[DFT-PBEsol] CaSe2Te2Y2 [P2/m], arsenic at the selenium position, 1 in 8: net spin magnetic moment per cell = 0.999 μB, maximum local spin moment = 0.257 μB